crystal	space group	case	functional	remark	magnetization M [Bohr magnetons per atom]
Ba2FeNbO6	P4/mmm, tetragonal	(001) in-plane biaxial strain of +1.5%	PBE	-	0.43
CoTi	Pm-3m	-	PBEsol	doubtful	0.37